Simulation summary

According to r²SCAN+rVV10, a ferroelectric o-phase (Pca21) Hf0.5Zr0.5O2 (001) layer between two grounded Ta-terminated TaN (111) contacts (8 cation planes thick, ordered alloy, rock-salt TaN strained to fit the film, abrupt single-domain model, polarization counted from cubic fluorite, with 1 O added for each outermost cation at its top interface, polarized toward the top interface, planes counted from the interface that the polarization points away from) (remark: not checked against measurements; an electrode reconstructed) has an out-of-plane polar cation-anion offset in cation plane 2 of 0.26 Å, an out-of-plane polar cation-anion offset in cation plane 3 of 0.27 Å, an out-of-plane polar cation-anion offset in cation plane 4 of 0.27 Å, an out-of-plane polar cation-anion offset in cation plane 5 of 0.27 Å, an out-of-plane polar cation-anion offset in cation plane 6 of 0.27 Å and an out-of-plane polar cation-anion offset in cation plane 7 of 0.27 Å.
According to r²SCAN+rVV10, a shorted ZrN/Hf0.5Zr0.5O2/ZrN ferroelectric capacitor (Pca21 film, all layers (001)-oriented) (8 cation planes thick, ordered alloy, rock-salt ZrN strained to the film, abrupt single-domain model, polarization relative to cubic fluorite, planes numbered from the interface the polarization points away from) (remark: not checked against measurements) has an out-of-plane polar cation-anion offset in cation plane 2 of 0.35 Å, an out-of-plane polar cation-anion offset in cation plane 3 of 0.28 Å, an out-of-plane polar cation-anion offset in cation plane 4 of 0.29 Å, an out-of-plane polar cation-anion offset in cation plane 5 of 0.29 Å, an out-of-plane polar cation-anion offset in cation plane 6 of 0.28 Å and an out-of-plane polar cation-anion offset in cation plane 7 of 0.28 Å.